r²SCAN gives the (112̄0) surface of strontium hexafluorogermanate (SrGeF₆) (#166) (10.7-Å-thick slab) a surface formation energy of 0.28 J/m2.
r²SCAN gives the (112̄0) surface of cobalt platinum nickel silicide (CoPtNi₂Si₅) (#156) (7.5-Å-thick slab) a surface formation energy of 1.58 J/m2.
HSE06 gives intermetallic MnPt₂Sn₄(101̄1) surface (#166) (11.1-Å-thick slab) a N(E) within ~0.2 eV of E_F of 0.336 states/eV per atom and a largest single-site spin moment (m_max) of 4.414 Bohr magnetons.
PBEsol gives a neutral Au antisite on the Ga site in intermetallic Ba₅Au₂Ga (#140) (vs. pure elements, 32 atoms/cell) an E_form of -0.69 eV.
r²SCAN predicts that a neutral Zn-on-Mo antisite in Mo2Zn9Al3 (P-3m1) (42-atom cell) has a mean outward relaxation of the nearest neighbours around the defect of 0.001 Å and a maximum host-atom displacement Δr_max of 0.082 Å.
SevenNet-l3i5 (machine-learned potential) predicts that AlCaFO₄Si (#15) has a bulk modulus K of 116 GPa.
PBEsol gives Pb₂SSe (#8) a bulk modulus K of 56 GPa.
HSE12s gives Sc at the Ti position (site 4 of 5) in niobium titanium carbide (Nb₃Ti₅C₈) (#160) (doped with 6.67% scandium) a N(E) within ~0.4 eV of E_F of 0.193 states/eV per atom.
PBEsol gives the (100) surface of strontium zincate (SrZnO₂) (#62) (14.5-Å-thick slab) (remark: doubtful: the cells may differ in a second way, such as a distortion that only some of them made, so their differences needn't come from the stated change) a CBM depth below vacuum of 4.18 eV.
HSE06 predicts that a neutral Sr antisite on the Li site in lithium strontium niobium oxide (Li₃SrNb₄O₁₂) (#204) (calculated in a cell of 40 atoms) has a N(E) within ~0.4 eV of E_F of 0.156 states/eV per atom.
HSE03 predicts that intermetallic Mg₃La₃AuIn₂(101̄0) surface (#189) (19.9-Å-thick slab) has a N(E) within ~0.2 eV of E_F of 0.840 states/eV per atom.
vdW-DF2 gives Zr at the Y position (next to 2 Au and 4 Se) in yttrium gold selenide (Y₅AuSe₄) (#87) (1 in every 20 substituted) a substitution energy of 1.35 eV.
BEEF-vdW gives InNb₄Se₄Te₄ (#216) (remark: doubtful: it includes the strain energy of another functional's geometry) a formation energy from the elements of -0.59 eV/atom.
r²SCAN gives Nb at the Ta position in intermetallic TaMnRh₆ (#123) (1 in every 4 substituted) a cell length a of 5.430 Å, a lattice parameter c of 3.836 Å, an average nearest-neighbor distance at the 12-coordinate dopant site of 2.718 Å and a ΔV/V (per-atom volumes) of 0.018 %.
HSE06 predicts that the (101) surface of barium yttrium cobalt phosphide (BaYCo₄P₄) (#123) (3.5-Å-thick slab) has a N(E) within ~0.2 eV of E_F of 0.161 states/eV per atom, a spin polarisation near the Fermi level of 95.12 % and a largest single-site spin moment (m_max) of 1.406 Bohr magnetons.
HISS predicts that Fe4Ni5 (I4/mmm) has a total magnetic moment per atom of 1.71 μB per atom.
PET-OMAD-S (machine-learned potential) predicts that a neutral Se vacancy defect in Ga₂HgSe₂Te₂ (#5) (vs. pure elements, 35 atoms/cell) has an E_form of 2.02 eV.
HSE06 gives marcasite-type cobalt diselenide(010) surface (11.4-Å-thick slab) (remark: doubtful: it includes the strain energy of another functional's geometry) a surface formation energy of 0.26 J/m2.
HSE06+D3(BJ) gives niobium molybdenum selenide (Nb₂MoSe₆) (#12) (remark: doubtful: the k-mesh, or the interpolation on it, may be too coarse) a N(E) within ~0.2 eV of E_F of 0.196 states/eV per atom.
SevenNet-0+D3(BJ) (machine-learned potential) gives a neutral O vacancy defect in LiNOTi (#59) (vs. pure elements, 32 atoms/cell) an E_form of 5.71 eV.
LDA predicts that the (100) surface of In5N2PAs2 (Imm2) (7.8 Å film) has a CBM depth below vacuum of 4.54 eV.
AM05 predicts that intermetallic SrLa₂Sn₂(100) surface (#127) (4.5-Å-thick slab) has a work function φ of 1.87 eV.
r²SCAN gives NbMo3C2N2 (P-6m2) a N(E) within ~0.4 eV of E_F of 0.252 states/eV per atom.
SCAN+rVV10 gives a neutral Cr vacancy defect in chromium diarsenide (CrAs₂) (#34) (calculated in a cell of 36 atoms) (remark: doubtful: the moment doesn't fit the electron count, so bands are partly filled on this k-mesh) a computed energy gap between occupied and unoccupied states of 0.000 eV.
PBEsol gives Al₄GaP₄Sb (#5) a reciprocal of the direction-averaged inverse hole effective mass of 0.370 m_e.
LAK gives the (110) surface of hafnium(IV) oxide (HfO₂) (#12) (8.9-Å-thick slab) an ionization potential (IP) of 7.49 eV.
r²SCAN gives a neutral Ga vacancy defect (site 1 of 3) in intermetallic Y₂Ir₃PdGa₄ (#115) (calculated in a cell of 30 atoms) a N(E) within ~0.4 eV of E_F of 0.467 states/eV per atom.
r²SCAN predicts that a neutral Y vacancy defect (13-fold site) in a sheet of Br₂OY₂ (calculated in a cell of 20 atoms) (remark: doubtful) has a work function φ of 4.23 eV.
MGGAC predicts that Eu at the La position in rhombohedral lanthanum gallium oxide (1 in every 8 substituted) has a total spin moment m_s of the cell of 6 Bohr magnetons and a largest single-site spin moment (m_max) of 5.907 Bohr magnetons.
r²SCAN gives Ni at the Cu position (site 9 of 10) in intermetallic AgCu₁₉ (#2) (1 in every 38 substituted) a substitution energy of 0.06 eV.
TASK predicts that Cs3TlK4S4 (Pm) has a median energy of optical transitions of 7.997 eV.
r²SCAN+SOC gives a neutral Sn-on-Se antisite (site 7 of 8) in a sheet of Zr2TaSnSe8 (36-atom cell) a N(E) within ~0.4 eV of E_F of 0.169 states/eV per atom.